Computed values

Task: estimate the B2GP-PLYP-D3(BJ)//ωB97X-D3(BJ) result for the gas-phase ion-pair formation e⁻ + RuCp(allyl)(CO) → RuCp(allyl)⁻ + CO⁺ + e⁻ (remark: not checked against measurements).
Answer: thermodynamic threshold (T = 0 K) 15.69 eV

Q: What does PBE0-D3(BJ)/SMD//B3LYP-D4 give for aqueous Zr-O scission with F⁻ as the etching species (ZrF3-OZr(OH)3 cluster for ZrO2) (3 further explicit waters, etchant at 1 mol/L, a path on which the metal first binds the new group) (remark: this method missed its lab check; the change with temperature is unreliable; the metal has fewer neighbors than in many solids, so may react far more easily than its film; the metal may hold too few waters; ωB97M-V's barriers on metals are below measured ones; forms with a further bridge, which can be much lower, were left out)?
A: The per-bond log10 TST rate (rate in s⁻¹) for 1 M etchant at T = 80 °C is 3.4.

Task: estimate the r2SCAN on r2SCAN+rVV10 geometries result for a C atom (bonded to H and 2 C, and to Ir of the surface; one of 4 alike) of intact adsorbed benzotriazole on bare Ir(111) (coverage 0.98 per nm²).
Answer: net Bader charge of the carbon atom in the ground state -0.13 e, Bader atomic charge q(C) in the core-hole final state, hole charge counted -1.14 e, number of electrons gained by the adsorbate on core-hole formation from Bader analysis, which overestimates the charge transfer 0.89 and range of initial-state C 1s core-level shifts among like atoms (max − min) 0.29 eV

Task: estimate the transition-state theory on RPBE//r2SCAN+rVV10 result for the reaction SiH2Cl2(g) → SiHCl2* + H* (dissociative adsorption) at the two atoms of one dimer (bare Si and bare Si) on clean Si(001)-2x1, one subsurface As just under the site (2.36 nm² cell) (remark: r2SCAN+rVV10 missed its lab check on barriers).
Answer: lg(r/s⁻¹) per free surface site, gas → TS, 1 Torr, 400 °C -3.0, lg(r/s⁻¹) per free surface site, gas → TS, 1 Torr, 600 °C -2.0, lg(r/s⁻¹) per free surface site, gas → TS, 1 Torr, 800 °C -1.3 and lg(r/s⁻¹) per free surface site, gas → TS, 1 Torr, 1000 °C -0.8

Q: What does ωB97M-V/C-PCM//B3LYP-D4 give for the ethylenediamine-mediated aqueous-phase reaction of H2O with the silicon cluster model Si(SiH3)F2-SiH3 that breaks the Si–Si bond (3 further explicit waters, etchant at 1 mol/L, associative path) (remark: this method missed its lab check)?
A: The ΔG(TS4) vs. separated reactants (H transfer, 25 °C) is -3.5 kJ mol⁻¹ and the free energy of the product complex with respect to the isolated reactants at 25 °C is -142.1 kJ mol⁻¹.

Q: What does r2SCAN-D4//ωB97X-D3(BJ) give for the gas-phase dissociative electron attachment e⁻ + AcOEt → CH3CH2OCO + CH3⁻ (parent molecule: ethyl acetate) (remark: not checked against measurements)?
A: The thermodynamic threshold (T = 0 K) is 3.82 eV.

Q: What does r2SCAN+rVV10 give for the reaction Si-H* + HfCp(NMe2)3 → Si-Hf(C5H5)(NMe2)2* + HNMe2 (ligand exchange on a hydrogen-ended surface) on Si(100)-(2×1), with one H on each dimer atom (1.18 nm² cell) (remark: not checked against measurements)?
A: The barrier height referenced to the adsorbed state is 0.57 eV, the ΔETS with reactants at infinite separation as reference is -0.09 eV, the reverse barrier height with respect to the products in their adsorbed state is 0.43 eV and the effective energy barrier including the desorption step (largest climb from any state to any later state) is 0.57 eV.

Task: estimate the ωB97X-D3(BJ) result for the exit-channel complex of the gas-phase ZrF4 + Si2H6 → Zr(SiH3)F3 + SiH3F silylation (singlet).
Answer: separation of the silicon and fluorine atoms between which the reaction forms a bond 1.65 Å and Si-F Mayer bond order (bond formed by the reaction) 0.85

Q: What does rev-vdW-DF2 give for Rh(CH2CHCHCH2)(ads) → Rh(CH2CHCHCH)(ads) + H(ads) on the Rh(111) surface (remark: this method puts whole depositions too far uphill)?
A: The reaction energy relative to isolated adsorbed species, without coadsorbate interactions is -0.21 eV.

Q: What does optB88-vdW//rev-vdW-DF2 give for the reaction CCCHCHCC* → CCCHCCC* + H* on Al/Ir-terminated IrAl(110) (remark: not checked against measurements)?
A: The reaction energy relative to isolated adsorbed species, without coadsorbate interactions is 0.92 eV.

Q: What does HISS give for the Te_O defect in monoclinic O2Zr (on the O site with 3 Zr neighbours at a mean 2.09 Å, net spin 0 μB at charge +8 and 1 μB at charge +7) (remark: it has rearranged away from the named sites; one charge is never the lowest (negative U); an unsure charge correction; one vibration describes it poorly; the host also self-traps holes; such barriers missed their lab check, and real ones can be far lower)?
A: The hole capture barrier Eb (classical, CCD, initial charge state q = +7) is 0.00 eV and the Marcus-theory energy barrier to hole capture, initial charge +7 is 0.00 eV.

Task: estimate the rev-vdW-DF2 result for MoOI on O-precovered Mo(110) (6.2 O/nm²) (1.12 nm² cell) (remark: this method missed its lab check on clean surfaces; the layer rearranges into a higher form than its reference, and a lower one may exist).
Answer: Ead (negative = bound) -5.55 eV and coverage-induced change in adsorption energy from the clean surface (positive if weaker) 1.02 eV

Q: What does r2SCAN with spin–orbit coupling give for CoGa8Lu2 in No. 123 (r2SCAN structure)?
A: The ballistic conductance per unit area across the (001) plane is 0.337 ×10¹⁵ S/m², the ballistic conductance per unit area across the (100) plane is 0.592 ×10¹⁵ S/m², the ballistic conductance per unit area across the (110) plane is 0.622 ×10¹⁵ S/m², the ballistic conductance per unit area across the (101) plane is 0.573 ×10¹⁵ S/m² and the ballistic conductance per unit area across the (111) plane is 0.607 ×10¹⁵ S/m².

Q: What does transition-state theory on rev-vdW-DF2//r2SCAN+rVV10 give for (benzene)(1,3-cyclohexadiene)ruthenium adsorbed on a full inhibitor layer of bis(dimethylamino)dimethylsilane (bound by SiMe2(NMe2)2 → SiC4H12N* + C2H6N*; 1.1 per nm²) on clean TiN(100) (1.78 nm² cell) (remark: not checked against measurements; its electronic state is in doubt; with estimated vibrations)?
A: The activation energy of non-dissociative desorption at 250 °C (Arrhenius) is 0.51 eV, the log10 of the rate coefficient for molecular desorption in s⁻¹ at 150 °C is 11.8 and the log10 of the rate coefficient for molecular desorption in s⁻¹ at 250 °C is 13.0.

Q: What does a mean-field microkinetic model on rev-vdW-DF2 (worse than guessing on published processes) give for Ni(CO)4/SiCl4/H2 thermal ALD of NiSi2 (dosed in that order) on Si-terminated NiSi2(111) (doses: 10 Pa for 2 s then 100 Pa for 10 s then 100 Pa for 10 s, with 5 s purges) (remark: this model missed its lab check; growth from the precursor alone may be false; the model has no sink for the precursor's carbon, so any that stays limits growth; saturation is unsure, as dense layers rebuild the surface; unlimited, CVD-like growth from an endless supply of gas, off the film's composition)?
A: The net Ni GPC at 400 °C is 2.0 atoms/nm² and the net Si GPC at 400 °C is 0.36 atoms/nm².

Task: estimate the HSE06 + Boltzmann transport with a constant mean free path result for MgNi2P in No. 62 (r2SCAN structure, axes c < b < a) (remark: not checked against measurements).
Answer: transverse ordinary magnetoresistance Δρ/ρ0 (three-axis mean, B × mean free path = 100 T·nm) 4.3 %, transverse ordinary magnetoresistance Δρ/ρ0 (three-axis mean, B × mean free path = 1000 T·nm) 86 %, longitudinal orbital MR (three-axis average, field × mean free path = 100 T nm) 1.9 % and longitudinal orbital MR (three-axis average, field × mean free path = 1000 T nm) 29 %